{"formula": "germanium (Ge)", "case": "pair made of a substitutional Bi atom and a substitutional As atom (Bi_Ge–As_Ge), at the measured lattice, charge 0, atom: Ge with 1 As at 2.44 Å and 3 Ge at 2.45 to 2.46 Å, 2.4 Å from the defect", "xc": "PBEsol ΔSCF on r2SCAN geometries", "remark": "such values missed their lab check; one k-point can split like atoms by about 0.3 eV", "Ge 2p core-level shift (CLS) referenced to the ideal bulk crystal [eV]": 0.04}
{"formula": "pseudomorphic Si0.5Ge0.5 on Si(001)", "case": "Ge atom (bonded to 3 Si at 2.40 to 2.66 Å and 1 Ge at 2.45 Å; 2.1 Å from the defect's centre; 6.6 Å into the Si0.5Ge0.5 from the interface) at a Ge vacancy (charge -2; 7.8 Å into the Si0.5Ge0.5 from the interface) in a stack", "xc": "PBEsol ΔSCF on HSE06 geometries", "remark": "atoms' shifts narrowly missed their lab check; one small model of the interface", "E_B(Ge 2p, with defect) − E_B(Ge 2p, same atom without defect) [eV]": -0.75, "Ge 2p core-level shift in the initial-state approximation, with respect to the same atom in the absence of the defect [eV]": -0.67, "final-state contribution to the Ge 2p core-level shift relative to the same atom without the defect [eV]": -0.08}